gas-phase conversion of RhCl(PF3)2 to Rh(OOH)(PF3)2 via protonolysis by H2O2 with release of HCl by ωB97X-D3(BJ) -> r_Rh–O (new bond in product 1) 1.98 Å, MBO(Rh–O) for the new bond in the first product 0.95, Hirshfeld charge q(Rh) in the first product 0.11 e, distance between the newly bonded H and Cl atoms in the second product 1.28 Å, Mayer bond order (MBO) of the newly formed H–Cl bond in the second product 0.99